First-principles data

r2SCAN meta-GGA predicts that Ti2Ir5Pt (No. 55) has a mean Bader basin volume V_Bader of Ti of 8.3 Å³, a mean Bader basin volume V_Bader of Ir of 16.3 Å³ and a mean Bader basin volume V_Bader of Pt of 16.7 Å³.

r²SCAN+rVV10 gives Pr7C3I10 (P-1) a mean Bader basin volume V_Bader of Pr of 22.2 Å³, a mean Bader basin volume V_Bader of C of 16.2 Å³ and a mean Bader basin volume V_Bader of I of 47.0 Å³.